crystal & system & functional & remark & highest harmonic wavenumber of H [cm-1] & Bader charge of H [e] \\
\hline
V_O + 1H defect complex in low-density a-InGaZnO$_{4}$, ρ = 4.75 g cm⁻³ & charge -1, H coordinated by Ga at 1.62 Å and In at 1.91 Å, nearest-neighbour O of H at 2.76 Å & r2SCAN & a learned potential made the glass; this method's wavenumbers just missed their lab check & 1876 & -0.44 \\
H-occupied O vacancy in amorphous In-Zn oxide with In:Zn = 1:5 & +1 charge state, H–Zn bond lengths 1.71 Å and 1.75 Å, shortest H···O distance 2.89 Å & r2SCAN & a learned potential made the glass; this method's wavenumbers just missed their lab check & 1368 & -0.46 \\